DFT results

Q: What does RPBE on rescaled r2SCAN geometries give for cleavage through a sheet of Sc on Rh sites in the (111) plane of Rh (Fm-3m) (4.0 Sc per nm² or 1 per 4 primitive cells of the plane, neutral cell, cut between atomic planes 2.19 Å apart) (remark: not checked against measurements; may be of another magnetic state)?
A: The change in unrelaxed cleavage energy per Sc atom with respect to the pristine crystal is -0.06 eV, the rigid-block cohesive strength estimated at the separation of maximum traction in r2SCAN is 27.6 GPa and the relative change in cohesive strength vs. the pure crystal (estimated at the r2SCAN peak-stress separation) is -7.5 %.